DFT results

TlMgSbBr6 (space group #149), under 2 GPa pressure / HSE06 / calculated lowest direct bandgap: 3.417 eV / harmonic average of the effective mass of holes over crystal directions: 1.474 m₀
HgGeS (space group C2/m), on the lattice of HgGeSe / HSE06 / calculated lowest direct bandgap: 1.383 eV